Calculated properties

Calculations on C6H12PON3 (space group R3m) with r²SCAN+rVV10 yield a principal EFG component Vzz at the P site of -0.36 ×10²¹ V/m², an EFG asymmetry parameter η at the P site of 0.00, a principal EFG component Vzz at the O site of 7.90 ×10²¹ V/m², an EFG asymmetry parameter η at the O site of 0.00, a magnitude of the O quadrupole coupling constant of 4.89 MHz and a highest pure quadrupole resonance frequency of oxygen of 1.47 MHz.
Calculations on C (space group Fmmm) with r²SCAN+rVV10 yield a principal EFG component Vzz at the C site of 2.50 ×10²¹ V/m² and an EFG asymmetry parameter η at the C site of 0.00.
With DFT-r2SCAN, we obtain for monoclinic ordered Sc3Te0.5Se1.5 (space group P21/m, No. 11) a principal EFG component Vzz at the Te site of 8.56 ×10²¹ V/m² and an EFG asymmetry parameter η at the Te site of 0.93.
With DFT-r2SCAN, we obtain for Nb12O29(SeO4) (space group C2) a principal EFG component Vzz at the Se site of 3.38 ×10²¹ V/m² and an EFG asymmetry parameter η at the Se site of 0.26.